DFT results

- hydroxyl-covered monoclinic HfO2(-111) with OH densities of 2.3 nm⁻² (terminal) and 2.3 nm⁻² (bridging), Zr atom (in C9H17N2Zr; bonded to 2 N and 5 C, and to 2 O of the surface) of the adsorbed product of the step O-H* + ZrCp(NMe2)3 → O-Zr(C5H5)(NMe2)2* + HNMe2, coverage 0.76 per nm²: r2SCAN+rVV10 (remark: the product may have lower forms) distance from Zr to its nearest bonded N neighbour 2.24 Å, distance from Zr to its farthest bonded N neighbor 2.27 Å, distance from Zr to its nearest bonded C neighbour 2.59 Å, distance from Zr to its farthest bonded C neighbor 2.62 Å, distance from Zr to the nearest surface O atom 1.95 Å, longest Zr–O bond length to the surface 2.23 Å